Simulation summary

Compound & Space group & System & Functional & Remark & Result \\
\hline
InGaZnO$_{4}$ (amorphous, surface OH: 6.9 nm⁻²) & - & band of the antisymmetric C-H stretch of CH3 bonded to Al (4 modes per cell) at the reacting site before the step O-H* + O-AlMe2* → (O)2AlMe* + CH4 (earlier: AlMe3 monomer binds at O-H and loses Me as CH4), 1.2 nm² cell & rev-vdW-DF2 & such values missed their lab check in r2SCAN+rVV10; one small patch, and a learned potential made the glass & harmonic wavenumber (intensity-weighted mean) 2976 cm-1 \\
SiBr$_{3}$I* → SiBr$_{3}$* + I* on the Si/Ti-terminated C54-TiSi$_{2}$(131) surface (lattice parameters a < b < c) & - & - & harmonic transition-state theory on rev-vdW-DF2 & this method missed its lab check on barriers; it probably has a faster way to split; no saddle, as the path falls straight to the products & log10 of the backward rate constant in s⁻¹ (300 °C, per site at unit coverages) 0.7; log10 of the reaction probability per collision from the gas (300 °C) 0.0 \\
an extra Ag atom in amorphous InGaZnO4 & - & charge +1, mean over cells & r²SCAN & a learned potential made the glass & Bader charge of Ag (at the start of migration) 0.60 e; net spin moment (at the start of migration) 0.0 μB; distance from Ag to its nearest atom (at the start of migration) 2.23 Å; strain energy of the glass (at the start of migration) 0.76 eV \\
decomposition of surface-bound H$_{2}$O$_{2}$ to surface-bound OOH and H on Ir(111) with 2.9 coadsorbed CH$_{2}$CHCH$_{2}$ per nm² & - & 1.03 nm² cell & harmonic transition-state theory on RPBE//rev-vdW-DF2 & an adsorbed state may be short-lived & log10 of the backward rate constant in s⁻¹ (300 °C, per site at unit coverages) 6.3 \\
In-Zn-O in the amorphous phase (In:Zn at. ratio 5:1) & - & O atom (neighbours Zn at 2.06 Å (which has 4 O), In at 2.17 Å (5 O), In at 2.22 Å (6 O), In at 2.33 Å (5 O); 2.49 Å from the defect) at an O vacancy (charge 0; the missing O was bonded to 3 In and 1 Zn; nearest metals In at 2.1 Å, Zn at 2.1 Å, In at 2.1 Å, In at 2.4 Å and In at 3.8 Å) & LAK ΔSCF on r2SCAN geometries & not checked against measurements; a learned potential made the glass; it may ionize in a larger cell & core-level O 1s binding-energy shift (relative to its element's mean in the defect-free film) 0.33 eV \\
single W adatom on Ru(0001) with Mg in a quarter of its top layer & - & - & transition-state theory on r2SCAN+rVV10 with PBEsol's prefactor & not checked against measurements; the slab's magnetism may be an artefact; the added element's arrangement is assumed & rate per path of hopping in the easiest direction (25 °C) 4.7e-32 s⁻¹; rate per path of hopping in the easiest direction (100 °C) 3e-23 s⁻¹; rate per path of hopping in the easiest direction (250 °C) 3.4e-13 s⁻¹; rate per path of hopping in the easiest direction (400 °C) 1.3e-07 s⁻¹ \\
Ga-Zn-O in the amorphous phase (Ga:Zn at. ratio 2:1) & - & O atom (bonded to 2 Ga and 1 Zn; to 2 Ga and 2 Zn without the defect; 2.50 Å from the defect) at an O vacancy (charge +2; the missing O was bonded to 2 Ga and 1 Zn; nearest metals Ga at 2.0 Å, Ga at 2.3 Å, Zn at 2.5 Å, Ga at 3.1 Å and Ga at 3.4 Å) & LAK on r2SCAN geometries & such values missed their lab check; a learned potential made the glass; includes a lasting rearrangement of the glass; the sign means little, as η is near 1 & quadrupole coupling C_Q of ¹⁷O 4.08 MHz \\
amorphous In-Zn oxide (In:Zn = 1:2) & - & Zn atom (bonded to 4 O; 2.85 Å from the defect) at an O vacancy holding one H (charge +1; as H on metal; the missing O was bonded to 2 In and 2 Zn; nearest metals Zn at 1.9 Å, In at 2.0 Å, Zn at 2.3 Å, In at 2.4 Å and Zn at 3.3 Å) & r²SCAN & not checked against measurements; a learned potential made the glass; without the cell's charged background, about 0.2 eV higher per unit of positive charge; with the core hole its sign may differ & initial-state Zn 1s binding-energy shift (relative to its element's mean in the defect-free film) 0.15 eV; initial-state Zn 1s binding-energy shift (relative to the same atom without the defect) 0.07 eV \\
polar o-Hf$_{0.75}$Zr$_{0.25}$O$_{2}$ with 6.25% of the cations replaced by Mg and 3.12% of the O sites left vacant as compensation & - & stress-free, one quasi-random Hf23Zr7Mg2O62 cell, uniform polarization reversal with the polar and spacer layers swapping roles & r2SCAN+rVV10 & - & volume per cation site (at the transition state) 33.24 Å³; theoretical band gap (at the transition state) 4.36 eV \\
monoclinic ZrO$_{2}$ & P2$_{1}$/c & Nb$_{Zr}$–Vac$_{O}$ center, charge -2, spin 1/2, on the O site with 4 Zr at a mean 2.21 Å, about C1 symmetry, nucleus: Zr with 6 O at 2.11 to 2.24 Å, 3.12 Å from the atom with the most spin & PBEsol on HSE06 geometries & hardly checked against measurements for such a metal; the isotropic part lacks core polarization & axial ⁹¹Zr hyperfine coupling b (A∥ = a + 2b) 3.10 MHz \\
B on Si's site with added H near the interface of pseudomorphic Si0.75Ge0.25 on Si(001) & - & 3.4 Å into the Si0.75Ge0.25 from interface 1 & r²SCAN & one site in one model; shallow levels aren't counted & stable charge across the gap of Si0.75Ge0.25 0.00 e \\
Ni & Fm$\bar{3}$m & free-standing 0.8 nm thick (111) film, 4 atomic layers, 300 K, current along [1-21] & GGA-PBEsol & not checked against measurements & ballistic conductance per width (Fermi level shifted by -0.2 eV) 16.2 G₀/nm; ballistic conductance per width (Fermi level shifted by -0.1 eV) 16.1 G₀/nm; ballistic conductance per width (Fermi level shifted by +0.1 eV) 16.1 G₀/nm; ballistic conductance per width (Fermi level shifted by +0.2 eV) 15.8 G₀/nm \\
polar o-ZrO$_{2}$ with 12.5% of the cations replaced by Y and 3.12% of the O sites left vacant as compensation & - & clamped to the polar phase's (001) plane at +2% biaxial strain, in its own lowest orientation, one quasi-random Zr28Y4O62 cell & GGA-PBEsol & not checked against measurements; a more distorted form of the stress-free polar phase is lower & energy relative to the polar Pca21 film -15.3 meV per formula unit \\
dissociation of adsorbed Ni(CH$_{2}$CHCH$_{2}$)$_{2}$ into Ni(CH$_{2}$CHCH$_{2}$)(CH$_{2}$CHCH)* and H* on the Al/Ni-terminated (110) surface of NiAl at a H precoverage of 10.7 nm⁻² & - & 0.94 nm² cell & harmonic transition-state theory on RPBE//rev-vdW-DF2 & the layer rearranges into a higher form than its reference, and a lower one may exist; may be too fast, as any rise to the separated fragments isn't counted & log10 of the reaction probability per collision from the gas (300 °C, if the layer doesn't block it) -23.8 \\
hydroxylated (010) surface of β-Ga$_{2}$O$_{3}$ with OH densities of 5.8 nm⁻² (terminal) and 5.8 nm⁻² (bridging) & - & O atom (in C2H6GaO3; bonded to O and C) of the adsorbed product of the step O-GaMe2* + O3 → O-GaMe(OOOMe)* (earlier: GaMe3 binds at O-H and loses Me as CH4), coverage 0.73 per nm² & PBEsol ΔSCF on r2SCAN+rVV10 geometries & not checked against measurements; the product may have lower forms; less sure, as electrons probably drifted into a level that the hole pulls down & core-level O 1s binding-energy shift (relative to O bonded to O in gaseous O3) -2.96 eV \\
substitutional Sc atom in the top layer of Pd(100) & - & - & RPBE on rescaled rev-vdW-DF2 geometries & the same calculation in rev-vdW-DF2 missed its lab check on pure metals & substitution energy (Sc taken from solid Sc, Pd returned to solid Pd) -3.15 eV; segregation energy (from the like site 3.9 Å deep, negative if this site is favored) 0.46 eV \\
initially unpassivated 4H-SiC(11$\bar{2}$0) with 29.8 nm⁻² adsorbed F & - & 1.07 nm² cell & RPBE//r2SCAN+rVV10 & a rebuilt layer, which a real surface needn't reach; r2SCAN+rVV10 missed its lab check on level shifts & shift of the vacuum level from the unmodified surface (against the potential deep in the slab) 0.96 eV \\
reaction SiH2I2* → SiHI2* + H* on Si-terminated PtSi(011) (axes b < a < c) precovered with 3.8 CH2CHCH2 per nm² & - & 1.58 nm² cell & optB88-vdW//rev-vdW-DF2 & the same calculation in rev-vdW-DF2 missed its lab check on clean surfaces' barriers; the barrier may be too high, as the path starts above the reactants' lowest state; the layer rearranges into a higher form than its reference, and a lower one may exist; it binds differently on the clean surface & energy of the transition state less that on the clean surface, both relative to the gas 0.50 eV \\
hafnon (HfSiO$_{4}$) & - & Si$_{Hf}$–Vac$_{O}$ center, charge +1, spin 1/2, about Cs symmetry, nucleus: Si with 3 O at 1.62 to 1.63 Å, with the most spin & HSE & this charge is never the stable one; the isotropic part lacks core polarization & isotropic ²⁹Si hyperfine coupling a -718 MHz; axial ²⁹Si hyperfine coupling b (A∥ = a + 2b) -49.3 MHz \\
monoclinic HfO$_{2}$ & P2$_{1}$/c & Mg$_{Hf}$–W$_{Hf}$ center, charge +1, spin 1/2, about C1 symmetry, nucleus: Hf with 7 O at 2.04 to 2.24 Å, 2.24 Å from the atom with the most spin & HSE & this charge is never the stable one & net spin on the atom (in its Voronoi cell) -0.011 electrons; net p spin on the atom (in its PAW sphere) -0.001 electrons; net d spin on the atom (in its PAW sphere) -0.011 electrons \\
amorphous In-Zn oxide (In:Zn = 1:1) & - & O atom (bonded to 2 In and 2 Zn; 3.26 Å from the defect) at an O vacancy (charge +2; the missing O was bonded to 4 In; nearest metals In at 1.7 Å, In at 2.5 Å, In at 2.7 Å, In at 2.7 Å and Zn at 3.5 Å) & r²SCAN & such values missed their lab check; a learned potential made the glass; the structure isn't a minimum in HSE06 & quadrupole coupling C_Q of ¹⁷O 2.35 MHz; field-gradient asymmetry η 0.53 \\
cubic diamond (Fd-3m) with 3.12% substitution of C by Te (dopant density 5.5×10²¹ cm⁻³) & - & periodic array of neutral dopants, at the undoped r2SCAN lattice, site symmetry 3m & r²SCAN & another form is close in energy, and other methods may prefer it & mean linear lattice strain if the cell were freed 3.598 %; linear lattice strain per dopant density 6.49 Å³ \\
ZB InP & - & Be$_{In}$–P$_{In}$ center, charge +1, Cs symmetry, atom: the defect's Be, with 4 P as neighbours & r²SCAN & further local modes may be missing; the cell may be too small & on-site force constant (stiffest axis, with all other atoms held) 7.38 eV/Å²; on-site force constant (middle axis, with all other atoms held) 6.05 eV/Å²; on-site force constant (softest axis, with all other atoms held) 2.27 eV/Å² \\
HfZrO4 & Pc & Pt on Hf's site, polar orthorhombic phase, Hf and Zr in alternate (001) planes, charge -3, spin 1/2, about C1 symmetry, nucleus: Zr with 7 O at 2.07 to 2.32 Å, 3.9 Å from the atom with the most spin & PBEsol on HSE06 geometries & hardly checked against measurements for such a metal; this charge is never the stable one; the isotropic part lacks core polarization & axial ⁹¹Zr hyperfine coupling b (A∥ = a + 2b) -1.88 MHz \\